Relaxed structures from a DFT study of the aqueous cleavage of the Ti-N bond of Ti(NH2)3-NHTi(NH2)3 (a cluster model of a nitrogen-rich nitride of Ti) by water; 3 further explicit waters, hydrolysis

They can include metastable forms and fragments. Learned potentials proposed many of the starting structures.

The products' complex (21 H, 7 N, 4 O and 2 Ti atoms, singlet), relaxed in B3LYP-D4 in a continuum of water:
34
pbc="F F F"
N -0.391 3.352 0.24
Ti -0.223 1.22 -0.444
N 0.313 2.332 -2.632
N -2.402 1.868 -1.515
N -0.384 -0.522 -1.8
Ti 1.008 -2.768 1.176
N 0.594 -1.043 2.546
N 2.667 -1.416 0.656
N -0.944 -3.374 2.074
O 1.461 1.057 -0.103
O 1.92 -4.121 1.703
O -1.077 0.521 0.887
O 0.446 -2.935 -0.451
H -0.011 3.44 1.185
H 0.13 4.01 -0.344
H 1.29 2.156 -2.877
H -0.249 1.982 -3.411
H -2.657 1.267 -2.303
H -2.418 2.826 -1.871
H -1.354 3.694 0.281
H 1.415 -0.498 2.819
H 0.11 -1.284 3.413
H 3.327 -1.254 1.421
H 2.293 -0.487 0.363
H -1.689 -2.699 1.881
H -0.917 -3.499 3.09
H 0.195 3.347 -2.627
H -3.164 1.795 -0.838
H -0.093 -1.392 -1.307
H -0.035 -0.403 2.007
H 3.213 -1.786 -0.125
H 0.212 -0.438 -2.627
H -1.334 -0.68 -2.144
H -1.252 -4.266 1.679

The reactants' complex (21 H, 7 N, 4 O and 2 Ti atoms, singlet), relaxed in B3LYP-D4 in a continuum of water:
34
pbc="F F F"
N -3.376 2.462 -0.58
Ti -2.007 0.671 -0.717
N -1.641 1.121 1.613
N -0.509 2.342 -0.815
N -0.469 -0.724 -0.311
Ti 1.595 -0.301 0.216
N 3.773 -0.73 0.705
N 1.456 -2.526 1.366
N 2.032 -2.075 -1.559
O -3.471 -0.388 -0.083
O 1.964 0.908 -0.975
O -2.078 0.518 -2.386
O 1.262 0.526 1.699
H -3.084 3.255 -1.155
H -3.483 2.816 0.374
H -0.635 0.959 1.787
H -2.161 0.471 2.206
H -0.478 2.952 0.004
H 0.437 1.923 -0.92
H 1.673 -1.73 -2.452
H 4.266 -1.267 -0.012
H 3.9 -1.231 1.587
H 1.421 -2.405 2.381
H 0.618 -3.051 1.107
H 1.582 -2.978 -1.394
H 3.024 -2.271 -1.708
H -1.861 2.06 1.952
H -0.669 2.945 -1.624
H -0.82 -1.274 0.478
H 4.276 0.156 0.8
H 2.25 -3.141 1.173
H -0.464 -1.377 -1.098
H -4.312 2.2 -0.897
H -4.01 -0.816 -0.764

The reactants' complex (21 H, 7 N, 4 O and 2 Ti atoms, singlet), relaxed in B3LYP-D4 in a continuum of water:
34
pbc="F F F"
N -2.256 -3.403 1.053
Ti -0.989 -1.549 1.284
N -2.318 -0.934 -0.421
N 0.199 -2.465 -0.59
N 0.326 0.054 0.861
Ti 0.345 1.314 -0.907
N 2.809 1.48 -0.43
N 0.991 3.01 -2.272
N 0.642 3.128 0.848
O -1.967 -0.806 2.426
O -1.344 1.712 -0.993
O 0.23 -2.6 2.321
O 0.635 0.061 -2.065
H -1.942 -4.021 0.301
H -3.244 -3.207 0.878
H -2.078 0.043 -0.683
H -3.304 -0.945 -0.153
H 0.419 -1.669 -1.211
H 1.087 -2.88 -0.3
H 0.864 4.052 0.47
H 3.343 1.018 -1.169
H 3.075 1.025 0.446
H 0.909 3.939 -1.852
H 1.954 2.924 -2.607
H 1.364 2.92 1.541
H -0.234 3.232 1.364
H -2.238 -1.5 -1.269
H -0.279 -3.17 -1.155
H 0.295 0.666 1.68
H 3.157 2.439 -0.372
H 0.396 3.016 -3.104
H 1.26 -0.365 0.886
H -2.217 -3.954 1.915
H 0.107 -2.566 3.28
